Q: What does SOGGA11-X give for trigonal Na4SeS3 [P3m1]?
A: The E_mix (ref. NaSe and NaS, both P63/mmc) is 7.768 meV per atom.